Simulation summary

crystal, space group, experiment, theory, remark, result
CaCl2, P42/mnm, "CaCl2 (Pnnm): refractive index = 1.52 (at 589 nm, 298 K)", HSE06, -, high-frequency relative permittivity 2.60; refractive index n 1.61; birefringence magnitude 0.023; below-gap reflectance 0.055; high-frequency polarizability α∞ 6.99 Å³ per formula unit
ZrIrBi, F-43m, -, r2SCAN, -, high-frequency relative permittivity 18.3; ionic contribution to the dielectric constant 6.25; refractive index n 4.28; birefringence magnitude 0.000; below-gap reflectance 0.386; high-frequency polarizability α∞ 13.6 Å³ per formula unit
CuNi3O4, Cmmm, -, HSE06, -, high-frequency relative permittivity 5.39; refractive index n 2.32; birefringence magnitude 0.186; below-gap reflectance 0.158; high-frequency polarizability α∞ 10.5 Å³ per formula unit
Sr2Cu2CoO2S2, I4/mmm, -, HSE06, -, high-frequency relative permittivity 5.53; refractive index n 2.35; birefringence magnitude 0.053; below-gap reflectance 0.162; high-frequency polarizability α∞ 20.3 Å³ per formula unit
ThCN, C2/m, -, HSE06, -, high-frequency relative permittivity 6.08; refractive index n 2.47; birefringence magnitude 0.131; below-gap reflectance 0.179; high-frequency polarizability α∞ 7.64 Å³ per formula unit
BaZnSnF6, P3, -, HSE06, -, high-frequency relative permittivity 2.70; refractive index n 1.64; birefringence magnitude 0.066; below-gap reflectance 0.059; high-frequency polarizability α∞ 11.6 Å³ per formula unit
TlCr3S5, C2/m, -, r2SCAN and HSE06, -, high-frequency relative permittivity 8.71; ionic contribution to the dielectric constant 11.1; refractive index n 2.95; birefringence magnitude 0.218; below-gap reflectance 0.244; high-frequency polarizability α∞ 29.7 Å³ per formula unit
ZnMnO2, I-42d, -, r2SCAN+U and HSE06, -, high-frequency relative permittivity 3.93; ionic contribution to the dielectric constant 4.52; refractive index n 1.98; birefringence magnitude 0.003; below-gap reflectance 0.108; high-frequency polarizability α∞ 5.90 Å³ per formula unit
BaAg2ZnF8, P-1, -, HSE06, -, high-frequency relative permittivity 2.71; refractive index n 1.65; birefringence magnitude 0.231; below-gap reflectance 0.060; high-frequency polarizability α∞ 15.8 Å³ per formula unit
CsFeCl3·2H2O, Pcca, -, HSE06, -, high-frequency relative permittivity 2.68; refractive index n 1.64; birefringence magnitude 0.088; below-gap reflectance 0.058; high-frequency polarizability α∞ 15.9 Å³ per formula unit
BaCaGeSe4, P2_1/m, -, r2SCAN and r2SCAN+rVV10, has imaginary modes, high-frequency relative permittivity 5.61; refractive index n 2.37; birefringence magnitude 0.060; below-gap reflectance 0.165; high-frequency polarizability α∞ 28.7 Å³ per formula unit; max. polar LO freq. 327 cm^-1
KLiSe, P4/nmm, -, HSE06, -, high-frequency relative permittivity 3.71; refractive index n 1.93; birefringence magnitude 0.046; below-gap reflectance 0.100; high-frequency polarizability α∞ 8.29 Å³ per formula unit
NaLaMgTeO6, P2_1/m, -, r2SCAN, has imaginary modes, high-frequency relative permittivity 3.59; refractive index n 1.89; birefringence magnitude 0.066; below-gap reflectance 0.096; high-frequency polarizability α∞ 13.4 Å³ per formula unit; max. polar LO freq. 861 cm^-1
LuYO3, Pnma, -, HSE06, -, high-frequency relative permittivity 3.90; refractive index n 1.98; birefringence magnitude 0.049; below-gap reflectance 0.107; high-frequency polarizability α∞ 7.90 Å³ per formula unit
SrMg3SnN4, Cm, -, r2SCAN, -, high-frequency relative permittivity 5.68; ionic contribution to the dielectric constant 12.3; refractive index n 2.38; birefringence magnitude 0.021; below-gap reflectance 0.167; high-frequency polarizability α∞ 18.5 Å³ per formula unit
Sr3Sc2O6, I4/mmm, -, HSE06, -, high-frequency relative permittivity 3.52; refractive index n 1.88; birefringence magnitude 0.004; below-gap reflectance 0.093; high-frequency polarizability α∞ 18.0 Å³ per formula unit